Calculated properties

Li2GeI4 (space group Cmcm, No. 63) (no spin) was studied in r2SCAN, where its calculated smallest direct gap equals 1.63 eV.